Computed values

Crystal  Symmetry  System  Theory  Result
Ta3Nb4  #139  -2.4% equibiaxial strain in (001), other strain components zero  MS-B86bl  electronic density of states near the Fermi level (within about 0.2 eV) 1.380 states/eV per atom; E_strained − E_unstrained 28.14 meV atom⁻¹; average in-plane stress (tensile positive) -10.81 GPa
AgAuCuSbTe4  #16  -  r2SCAN  formation enthalpy 0.04 eV atom⁻¹